DFT results

freestanding (100)-oriented monoclinic Hf₀.₅Zr₀.₅O₂ (P21/c) thin film with a thickness of 6 cation layers, Hf/Zr alternating plane by plane, after adsorption of 1 HCl per side per 27 Å² cell; r2SCAN+rVV10 (remark: not checked against measurements); surface energy (mean of both faces, relative to the crystal and free HCl at 0 K) 0.8 J m-2; energy measured from the monoclinic (P21/c) bulk and a reservoir of free HCl at 0 K 233.5 meV per cation; adsorption energy per HCl relative to the bare film (negative if favorable) -2.134 eV
freestanding (111)-oriented monoclinic ZrO₂ (P21/c) thin film with a thickness of 8 cation layers, without adsorbed species; LDA on r2SCAN+rVV10 geometries (remark: not checked against measurements); surface energy (mean of both faces) 1.5 J m-2; energy above the bulk monoclinic (P21/c) polymorph 292.9 meV per cation; magnitude of the vacuum-level offset between the two faces 0.00 eV
Ru (P6₃/mmc, hexagonal), (404̄1) facet, non-reconstructed, misoriented from (101̄0), terraces capped by a narrowly spaced plane pair, second most energetically favorable edge termination at the PBEsol level, its lowest-coordination site being Ru with 6 nearest neighbors; PBEsol (remark: not checked against measurements); surface energy 3.6 J m-2
freestanding (001)-oriented monoclinic HfO₂ (P21/c) thin film with a thickness of 6 cation layers, without adsorbed species; one-shot HSE06 on r2SCAN+rVV10 orbitals and geometries (remark: not checked against measurements); surface energy (mean of both faces) 1.6 J m-2; energy above the bulk monoclinic (P21/c) polymorph 443.3 meV per cation
freestanding rutile-type TiO₂ (P42/mnm) nanosheet with (110) faces and a thickness of 8 cation layers, without adsorbed species; one-shot HSE06 on r2SCAN+rVV10 orbitals and geometries (remark: not checked against measurements); surface energy (mean of both faces) 0.5 J m-2
NbSi₂ (P6₄22, hexagonal), (101̄0) facet, outer planes as cut: Nb2/Si/Si2/Nb at depths of 0.0/0.8/1.4/2.1 Å; RPBE//rev-vdW-DF2 (remark: not checked against measurements); surface energy (at mid-range chemical potentials) 2.8 J m-2
ZrAl₃ (I4/mmm, tetragonal), (103) facet, outer planes as cut: Al/Al/Al/Al at depths of 0.0/0.4/0.8/1.2 Å, number 1 by rising energy of 2 such terminations, which differ deeper down, axes: 4.0 × 4.0 × 17.3 Å; RPBE//rev-vdW-DF2 (remark: not checked against measurements); surface energy (at mid-range chemical potentials) 1.4 J m-2
PtSi (Pnma, orthorhombic), (100) facet, outer planes as cut: Si/Pt2/Si/Si at depths of 0.0/1.0/2.0/2.8 Å, axes: 5.7 × 3.6 × 6.0 Å; rev-vdW-DF2 (remark: not checked against measurements); surface energy 1.7 J m-2
free-standing (2̄01) nanosheet of β-Ga₂O₃ (C2/m) containing 6 layers of cations, 2×1 slab supercell, top and bottom each binding 2 NH₃ per 45 Å² cell, (hkl) in the 12.2 × 3.0 × 5.8 Å setting; one-shot HSE06 on r2SCAN+rVV10 orbitals and geometries (remark: not checked against measurements); surface energy (mean of both faces, relative to the crystal and free NH3 at 0 K) 0.2 J m-2; energy relative to the bulk β (C2/m) phase and free NH3 at 0 K 40.1 meV per cation; adsorption energy per NH₃ relative to the bare film (negative if favorable) -1.084 eV